crystal  space group  case  functional  remark  result
cubic GaFeMnV  F-43m  +3.6% uniaxial strain along [111]  MS-B86bl  doubtful  near-Fermi-level density of states (DOS, window half-width ≈ 0.2 eV) 0.589 states/eV per atom; Fermi velocity averaged over the Fermi surface 1.941 10⁵ m/s; spin polarization around the Fermi energy -93.24 %; largest atomic spin magnetic moment 1.331 Bohr magnetons
monoclinic Al2SrRa2As4  C2/m  -  PBEsol  -  mean Ra-site bond distance (CN = 14) 3.753 Å
Li2BaSiO4  I-42m  -2% biaxial strain in the (100) plane  r2SCAN+rVV10  -  electron effective mass 0.60 m_e
monoclinic RuO4  C2/c  +1% biaxial strain in the (001) plane  r2SCAN+rVV10  -  total energy per atom referenced to zero strain 0.011 meV/atom; average in-plane stress (tensile positive) 0.412 GPa
tetragonal AlNi12P3  P4/mmm  +1.6% biaxial strain in the (100) plane  AM05  -  near-Fermi-level density of states (DOS, window half-width ≈ 0.4 eV) 0.764 states/eV per atom
SnPtO4  Cmmm  +0.75% biaxial strain in the (100) plane  PBEsol  -  volume 11.6 A^3/atom
trigonal SnMg4SiO8  P3m1  -2% uniaxial strain along [1-100]  r²SCAN  -  calculated energy band gap 3.70 eV
rhombohedral OsCsBr6  R-3m  at 1 GPa  N12-SX  -  largest atomic spin magnetic moment 2.185 Bohr magnetons
orthorhombic FeCo5Ti6  Immm  -  PBEsol  -  formation energy -0.42 eV per atom
InMoN2  Pmm2  -  r²SCAN  -  ρ_calc 6.929 g cm⁻³; avg. NN distance r_NN 2.176 Å; lattice parameter a 2.741 Å; lattice parameter b 2.961 Å; c-axis length 7.051 Å; mean In-site bond distance (CN = 6) 2.571 Å
orthorhombic AlOBr  Pmmn  -  LDA  -  calculated E_g (direct) 4.351 eV
trigonal Ag3CeAs2  P-3m1  -  r2SCAN+SOC  -  near-Fermi-level density of states (DOS, window half-width ≈ 0.2 eV) 1.011 states/eV per atom; largest atomic spin magnetic moment 0.905 Bohr magnetons; largest orbital moment magnitude on any atom 0.364 Bohr magnetons
InCuAl2O4  P-6m2  -0.75% uniaxial strain along [11-20]  PET-MAD-S 1.6 (machine-learned potential)  -  lowest optical phonon frequency at Γ (imaginary shown as negative) 64.15 cm-1
orthorhombic TiHf2Ge  Cmcm  -  WC  -  near-Fermi-level density of states (DOS, window half-width ≈ 0.2 eV) 0.818 states/eV per atom
cubic Pd3V  Pm-3m  +1% biaxial strain in the (001) plane, other dimensions held  AM05  -  net magnetic moment μ 0.31 Bohr magnetons per atom
monoclinic GaInSbAs  Cm  at 2 GPa  r²SCAN  -  distance from Ga to its farthest first-shell neighbor 2.685 Å; ΔV/V_0 -3.364 %
PdAu5Ga2Bi2  P3m1  -  PET-OMat-S (machine-learned potential)  doubtful: it relaxed to a cell whose proportions differ from the given one's by over 8%  bulk modulus B_0 64 GPa
cubic PbCdNaSb  F-43m  -  PBEsol  -  bulk modulus B_0 36 GPa
tetragonal ZnHgCaSi2  I-4m2  -  r²SCAN  -  ρ_calc 6.069 g cm⁻³; avg. NN distance r_NN 2.632 Å; lattice parameter a 4.392 Å; c-axis length 10.28 Å; mean Hg-site bond distance (CN = 4) 2.612 Å
RhTeBr  R3m  -  RPA@r2SCAN  doubtful: it includes the strain energy of another functional's geometry  formation energy -0.53 eV per atom
monoclinic ordered Hf0.5Ti0.5Au  C2/m  +3.6% uniaxial strain along [100]  HISS  -  near-Fermi-level density of states (DOS, window half-width ≈ 0.2 eV) 0.281 states/eV per atom; spin polarization around the Fermi energy -3.63 %; largest atomic spin magnetic moment 1.379 Bohr magnetons
Cs3RbCl4  Im-3m  -  HSE06@PBE  -  calculated E_g (direct) 6.426 eV
SrMg2P2  I4/mmm  on the lattice of BaMg2P2  LDA  -  reciprocal of the direction-averaged inverse hole effective mass 0.504 m_e
α-V2Zn2O7  -  -  HSE06  -  calculated E_g (direct) 4.103 eV
BaAl2TiO6  I-42m  -  PBEsol  -  calculated energy band gap 1.48 eV
CoNi2Zn  P4/mmm  -  MS-B86bl  -  net magnetic moment μ 0.66 Bohr magnetons per atom
trigonal MoHf4Si3C8  P3m1  -  mBEEF  -  volume 13.2 A^3/atom
rhombohedral Bi3PTe6  R3m  -  PBEsol0  -  calculated E_g (direct) 0.909 eV
rhombohedral Sr2TeCl2  R-3m  -  rev-vdW-DF2  without LO-TO splitting  maximum zone-center phonon frequency (no LO-TO splitting) 189 cm-1
rhombohedral GaY2Sc2N5  R-3m  -  r2SCAN+SOC  doubtful: it includes the strain energy of another functional's geometry  formation energy -1.61 eV per atom
orthorhombic Ni2AlRu6Nb3  Immm  -  MACE-MPA-0 (machine-learned potential)  -  G_H 78.21 GPa; VRH Young's modulus 212.4 GPa; Poisson's ratio from the Hill-averaged bulk and shear moduli 0.358; isotropic aggregate V_P 6.000 km s⁻¹; transverse elastic wave velocity in the polycrystal 2.822 km s⁻¹; Debye temperature derived from elastic moduli 387.8 K
orthorhombic GaHg2PtGd4  Pmmm  -1.5% uniaxial strain along [010]  r²SCAN  -  lowest optical phonon frequency at Γ (imaginary shown as negative) 12.37 cm-1